Computed values

Compound & Space group & System & Method & Remark & Result \\
\hline
alpha-cristobalite SiO2 (101) surface carrying 4.9 × 10¹⁴ single silanols/cm² & - & band of the O-H stretch of weakly hydrogen-bonded OH bonded to Si (2 modes per cell) at the reacting site before the step O-Ru(C5H5)* + HCOOH → O-Ru(O2CH)* + CpH (earlier: RuCp2 binds at O-H and loses Cp as CpH), lateral cell size 1.6 nm² & r2SCAN+rVV10 & such values missed their lab check in r2SCAN+rVV10 & harmonic wavenumber (intensity-weighted mean) 3680 cm-1; harmonic wavenumber with D in place of H 2681 cm-1 \\
monoclinic HfO2 & P21/c & Si on Hf's site next to W on Hf's site, charge 0, C1 symmetry, local vibrational mode: the highest of 2, mainly a stretch of O-Si & RPBE at r2SCAN's lattice & its lab check passed, but had no case like this & harmonic wavenumber 906 cm-1 \\
2×1-reconstructed (100) face of silicon with one hydrogen atom chemisorbed on every dimer atom & - & gain peak (mostly the C-C stretch of CH3 bonded to C) in the infrared difference spectrum (after less before, reacting groups only, field normal to the surface, 20 cm-1 line width) of the step Si-H* + Mo(NtBu)2(NMe2)2 → Si-Mo(NtBu)2(NMe2)* + HNMe2, lateral cell size 1.2 nm² & r2SCAN+rVV10 & the product may have lower forms & harmonic wavenumber 1225 cm-1 \\
4H-silicon carbide & - & vanadium substitutional on Si paired with a Mg substitutional on Si, 4H polytype, charge +1, Cs symmetry, local vibrational mode: the 4th highest of 4, mostly of atoms other than the defect's Mg, in a phonon gap & r2SCAN meta-GGA & its lab check passed, but had no case like this & harmonic wavenumber 647 cm-1; harmonic wavenumber (²⁶Mg in place of ²⁴Mg at the defect's Mg) 647 cm-1 \\
α-Al2O3 & R-3c & C on O's site next to Y on Al's site, charge +3, C1 symmetry, local vibrational mode: the highest of 2, mainly a stretch of O-C & r2SCAN meta-GGA & its lab check passed, but had no case like this & harmonic wavenumber 1116 cm-1; harmonic wavenumber (¹³C in place of ¹²C at the defect's C) 1086 cm-1; harmonic wavenumber (¹⁸O in place of ¹⁶O at an O 1.41 Å from the defect's C) 1101 cm-1 \\
cubic Y2O3 & Ia-3 & Al on Y's site, charge +1, C1 but nearly C2 symmetry, local vibrational mode: the only one, mainly a stretch of O-Al & HSE06 at r2SCAN's lattice & its lab check passed, but had no case like this; may lie within the host's longitudinal optical band & harmonic wavenumber 648 cm-1 \\
bare Ru(0001) & - & band of the Zn-C stretch of CH2 bonded to C and Zn (one mode per cell) at the reacting site after the step ZnEt2 → ZnEt* + Et*, 1.0 nm² cell & r2SCAN+rVV10 & such values missed their lab check in r2SCAN+rVV10; the product may have lower forms & harmonic wavenumber 516 cm-1; harmonic wavenumber with D in place of H 472 cm-1 \\
Si0.5Ge0.5(100) with OH on the Si atom and H on the Ge atom of every dimer, alternating sides along the row & - & band of the symmetric C-H stretch of CH3 bonded to N (6 modes per cell) at the reacting site after the step O-H* + Hf(NMe2)4 → O-Hf(NMe2)3* + HNMe2, lateral cell size 1.2 nm² & DFT (PBEsol) & one random arrangement of the alloy; the product may have lower forms & harmonic wavenumber (intensity-weighted mean) 2840 cm-1 \\
zinc-blende InP & F-43m & Mg on In's site next to P on In's site, charge -1, C1 symmetry, local vibrational mode: the 2nd highest of 14 found about its light atoms & r2SCAN meta-GGA & further local modes may be missing & harmonic wavenumber 392 cm-1; harmonic wavenumber (64-site cell, one k-point) 392 cm-1 \\
β-Si3N4(0001) with NH2 and NH coverages of 6.0 and 6.0 nm⁻² & - & band of the N-H stretch of hydrogen-bonded NH2 bonded to Hf and Si (one mode per cell) at the reacting site after the step N-HfCl2(NH2)* + NH3 → N-HfCl(NH2)2* + HCl (earlier: HfCl4 binds at N-H and loses Cl as HCl, then NH3 replaces the grafted group's Cl with NH2, releasing HCl), lateral cell size 1.5 nm² & rev-vdW-DF2 & such values missed their lab check in r2SCAN+rVV10; the product may have lower forms & harmonic wavenumber 3049 cm-1 \\
hexagonal La2O3(0001) hydroxylated to 10.0 OH groups per nm² & - & band of the bend of OH bonded to three La (the higher in wavenumber of 2 such; one mode per cell) at the reacting site before the step O-H* + SiMe3(NMe2) → O-SiMe3* + HNMe2, lateral cell size 1.2 nm² & rev-vdW-DF2 & such values missed their lab check in r2SCAN+rVV10; one of several forms of this termination & harmonic wavenumber 509 cm-1 \\
bare (10-10) surface of GaN & - & band of the umbrella of CH3 bonded to N (the lower in wavenumber of 2 such; one mode per cell) at the reacting site after the step SiMe3(NMe2) → SiMe3* + NMe2*, lateral cell size 1.0 nm² & r2SCAN+rVV10 & the product may have lower forms & harmonic wavenumber 1405 cm-1 \\
2H-tungsten diselenide & - & P_Se–O_Se complex, 2H polytype, at the measured lattice, charge 0, C1 symmetry, local vibrational mode: the 3rd highest of 7 & r2SCAN meta-GGA & - & harmonic wavenumber 484 cm-1; harmonic wavenumber (¹⁸O in place of ¹⁶O at the defect's O) 458 cm-1 \\
CuAu-I ordered InGaAs2 & P-4m2, no. 115 & Te_As–Be_Ga complex, In and Ga in alternate (001) planes (the real alloy is mostly random), charge 0, Cs symmetry, local vibrational mode: the 3rd highest of 3 & HSE06 at r2SCAN's lattice & - & harmonic wavenumber (64-site cell, one k-point) 375 cm-1 \\
Mo(110), with half a layer of O in threefold hollows (2×1) & - & gain peak (mostly the up-and-down vibration of H bonded to three Mo) in the infrared difference spectrum (after less before, reacting groups only, field normal to the surface, 20 cm-1 line width) of the step NH3 → NH2* + H* (NH3 dissociates at a bond to H), 1.1 nm² cell & r2SCAN+rVV10 & such values missed their lab check in r2SCAN+rVV10; the product may have lower forms & harmonic wavenumber 1348 cm-1 \\
W(110) bearing 0.5 ML O at threefold hollow sites in a (2×1) arrangement & - & band of the symmetric Si-C stretch of CH3 bonded to Si (one mode per cell) at the reacting site after the step SiMe3(NMe2) → SiMe3* + NMe2*, lateral cell size 1.1 nm² & rev-vdW-DF2 & such values missed their lab check in r2SCAN+rVV10; the product may have lower forms & harmonic wavenumber 606 cm-1 \\
β-gallium(III) oxide & C2/m, no. 12 & N_O–N_O complex, charge +2, at a 3-fold site of O, Ci symmetry, local vibrational mode: the only one, mainly a stretch of N-N & PBEsol at r2SCAN's lattice & its lab check passed, but had no case like this & harmonic wavenumber 1542 cm-1 \\
OH-terminated amorphous InGaZnO4 (6.9 OH nm⁻²) & - & band of the C-C stretch of CH3 bonded to C (the lower in wavenumber of 2 such; 2 modes per cell) at the reacting site before the step O-SiH2(NEt2)* + H2O → O-SiH2(OH)* + HNEt2 (earlier: SiH2(NEt2)2 binds at O-H and loses NEt2 as HNEt2), lateral cell size 1.2 nm² & r2SCAN+rVV10 & such values missed their lab check in r2SCAN+rVV10; one small patch, and a learned potential made the glass & harmonic wavenumber (intensity-weighted mean) 937 cm-1 \\
Ge(100)-(2×1) with coadsorbed SH and H (one pair per dimer, all SH along one edge of the dimer row) & - & band of the bend of SH bonded to Ge (3 modes per cell) at the reacting site before the step S-H* + Hf(NMe2)4 → S-Hf(NMe2)3* + HNMe2, lateral cell size 1.3 nm² & DFT (PBEsol) & - & harmonic wavenumber (intensity-weighted mean) 696 cm-1 \\
zinc telluride & F-43m, no. 216 & V_Te–P_Te complex, charge +1, Cs symmetry, local vibrational mode: the highest of 4, mainly a stretch of Zn-P & r2SCAN meta-GGA & - & harmonic wavenumber 378 cm-1; harmonic wavenumber (64-site cell, one k-point) 380 cm-1 \\
wurtzite aluminum nitride & - & Y_Al–B_Al complex, charge 0, Cs symmetry, local vibrational mode: the highest of 3, mainly a stretch of N-B & RPBE at r2SCAN's lattice & - & harmonic wavenumber 1049 cm-1 \\
monoclinic ZrO2 & P21/c & Si on Zr's site next to a vacancy of Zr, charge -4, C1 symmetry, local vibrational mode: the highest of 3, mainly a stretch of O-Si & PBEsol at r2SCAN's lattice & its lab check passed, but had no case like this & harmonic wavenumber 1052 cm-1 \\